crystal, symmetry, case, theory, remark, result
AgCuSnTe3, P21/m, "neutral Cu-on-Te antisite (next to 3 Ag, 2 Sn and 1 Te), 24-atom cell", r2SCAN meta-GGA, "doubtful: the cells may differ in a second way, such as a distortion that only some of them made, so their differences needn't come from the stated change", density of states within about 0.4 eV of the Fermi energy 0.414 states/eV per atom
NbMoS2Se2, "Imm2, No. 44", "I atom occupying a S lattice site (next to 3 Nb), dopant: I, 12.5%", MS0, -, density of states within about 0.4 eV of the Fermi energy 0.275 states/eV per atom
Mg6CuGa2, P-62m, "neutral Ga-on-Mg antisite (12-fold site), 27-atom cell", HSE06 hybrid DFT, -, density of states within about 0.4 eV of the Fermi energy 0.330 states/eV per atom
BaCoGa6, "P4/mmm, No. 123", "Zn atom occupying a Ga lattice site (next to 5 Ga), dopant: Zn, 16.7%", r²SCAN+rVV10, -, density of states within about 0.4 eV of the Fermi energy 0.542 states/eV per atom
ZrCoNiIn, F-43m, -, HSE12s, -, density of states within about 0.4 eV of the Fermi energy 0.257 states/eV per atom; spin polarisation near the Fermi level 5.59 %; largest atomic spin magnetic moment 1.875 μB
Hf2TiN3, P21/m, "C substituting for N (next to 5 Hf and 1 Ti), 1 in 12", GGA-PBEsol, -, density of states within about 0.4 eV of the Fermi energy 0.345 states/eV per atom
Ti3Au5, "P4/mmm, No. 123", -, r2SCAN meta-GGA, -, density of states within about 0.4 eV of the Fermi energy 0.631 states/eV per atom; spin polarisation near the Fermi level 28.44 %; largest atomic spin magnetic moment 0.786 μB
MgZr4N5, I4/m, "neutral N vacancy (next to 2 Mg and 4 Zr), 30-atom cell", GGA-PBEsol, -, density of states within about 0.4 eV of the Fermi energy 0.242 states/eV per atom
Y2BiO2, "Fmmm, No. 69", -, GGA-PBEsol, doubtful: it relaxed to a cell whose proportions differ from the given one's by over 8%, density of states within about 0.4 eV of the Fermi energy 0.137 states/eV per atom
Ca2AgGa5, P21/m, "neutral Ag vacancy, 32-atom cell", r2SCAN meta-GGA, -, density of states within about 0.4 eV of the Fermi energy 0.306 states/eV per atom
In6Se3S2, C2/m, "neutral In vacancy (next to 3 S), 33-atom cell", r2SCAN meta-GGA, doubtful, density of states within about 0.4 eV of the Fermi energy 0.166 states/eV per atom
NbMoNi2Al4, "P-4m2, No. 115", -, r2SCAN meta-GGA, -, density of states within about 0.4 eV of the Fermi energy 0.815 states/eV per atom
La4CuO7, C2/m, -, r2SCAN meta-GGA, -, density of states within about 0.4 eV of the Fermi energy 0.062 states/eV per atom
Hf3RhCoCuAl3, "P-6, No. 174", "neutral Cu on the Hf site, 27-atom supercell", WC, -, density of states within about 0.4 eV of the Fermi energy 0.498 states/eV per atom
Y2Rh3PdGa4, "C222, No. 21", "Zr atom occupying an Y lattice site, 1 out of 6", r2SCAN meta-GGA, -, density of states within about 0.4 eV of the Fermi energy 0.524 states/eV per atom
TaWMo2, "Imm2, No. 44", "neutral W on the Mo site (next to 2 Mo, 4 Ta and 2 W), 36-atom supercell", GGA-PBEsol, -, density of states within about 0.4 eV of the Fermi energy 0.461 states/eV per atom
Cr3GaN, "R-3m, No. 166", -, r²SCAN+SOC, -, density of states within about 0.4 eV of the Fermi energy 0.909 states/eV per atom
Mg2AuAg, P4/mmm, "Cu substituting for Mg, 1 in 16", HSE06 hybrid DFT, -, density of states within about 0.4 eV of the Fermi energy 0.242 states/eV per atom
Mg4Pt2PdAu, R-3m, -, HSE06 hybrid DFT, -, density of states within about 0.4 eV of the Fermi energy 0.272 states/eV per atom
ordered SrZn2In0.5Al1.5, "P-4m2, No. 115", -, HSE03, -, density of states within about 0.4 eV of the Fermi energy 0.340 states/eV per atom
TaNb2Mo4W4, "C2/m, No. 12", -, GGA-PBEsol, -, density of states within about 0.4 eV of the Fermi energy 0.462 states/eV per atom; ΔE_mix vs. C2/m TaNb2W8 and C2/m TaNb2Mo8 -11.19 meV per atom
Au2Zn3Sn2, P63/mmc, -, r2SCAN meta-GGA, -, density of states within about 0.4 eV of the Fermi energy 0.313 states/eV per atom
Pt5SnP, "P4/mmm, No. 123", -, r2SCAN meta-GGA, -, density of states within about 0.4 eV of the Fermi energy 0.349 states/eV per atom
Sr2Ni2S5O, "Amm2, No. 38", -, TASK, -, density of states within about 0.4 eV of the Fermi energy 0.388 states/eV per atom